Task: estimate the r2SCAN+rVV10 result for zincblende ZnS with 4.17% Mg cation substitution (zero stress, one Zn46Mg2S48 special quasirandom structure (SQS)).
Answer: average Bader charge of Zn 0.97 e, average Bader charge of Mg 1.67 e and average Bader charge of S -0.99 e